Compound  Space group  Case  Method  Calculated smallest direct gap [eV]
Al2TaNbS8  C2  +3% biaxial strain in the (001) plane, other dimensions held  HSE06@PBE  2.682